First-principles data

ZrB2 (P6/mmm, #191), V in solid solution, rich limits from the elemental reference phases or the onset of spontaneous vacancy formation, neglecting secondary compound phases by optB86b-vdW on r2SCAN geometries (remark: the same calculation in r2SCAN missed its lab check; may not be converged with the cell's size; this route is in doubt) => Q (V_Zr mechanism, equilibrium, Zr-rich, from the most stable site) 10.59 eV, B-rich equilibrium activation enthalpy of diffusion via V_Zr, with its most stable site as the zero of energy 7.43 eV